When Al2Ti3Si2O13 in No. 149 (temperature: 300) is calculated with r2SCAN, the lattice thermal conductivity in its best direction at 300 K by the Boltzmann equation in r2SCAN is 8.78 W/(m K), the mean lattice thermal conductivity with one isotope of each element at 300 K by the Boltzmann equation in r2SCAN is 8.06 W/(m K), the share of the heat-carrying phonons' scattering that is by four-phonon collisions at 300 K by the Boltzmann equation in r2SCAN is 5.0 %, the free path beyond which half of the heat is carried at 300 K by the Boltzmann equation in r2SCAN is 105.1 nm, the lattice thermal conductivity along a at 300 K by the Boltzmann equation in r2SCAN is 8.78 W/(m K) and the lattice thermal conductivity along b at 300 K by the Boltzmann equation in r2SCAN is 8.78 W/(m K).